Calculated properties

Q: What does r2SCAN+rVV10 give for RuTh3SrS3 (Pm-3m)?
A: The ΔE_f is -1.71 eV atom⁻¹.

Task: estimate the r²SCAN result for Ga2Al4O9 (C2/m).
Answer: cell volume per atom 9.7 A^3/atom

Task: estimate the r²SCAN result for a (100)-oriented ZrHf3O surface (Cm).
Answer: specific surface energy 1.86 J/m^2

Q: What does r2SCAN+rVV10 give for Sn5In2Zn5N12 (Pc)?
A: The cell volume per atom is 13.7 A^3/atom.

Task: estimate the r²SCAN result for CaMg2Pt (Pnma).
Answer: shear modulus 26 GPa and elastic modulus 67 GPa

Q: What does r²SCAN give for PtNiSi (P-62m)?
A: The magnetic moment per atom is 0.00 Bohr magnetons per atom.

Task: estimate the HSE06 result for CuLi5S3 (C2/c).
Answer: magnetic moment per atom 0.00 Bohr magnetons per atom

Q: What does r²SCAN give for V2CSe2 (P-3m1)?
A: The cell volume per atom is 15.5 A^3/atom.